Computed values

Compound; Space group; Functional; m* of holes at 2° from the normal to (001) [m0]; Hole effective mass along the b axis [m0]; Hole eff. mass (2° from a) [m0]
Li5CrO4; P2/m; r2SCAN+U; 5.6; 6.7; 21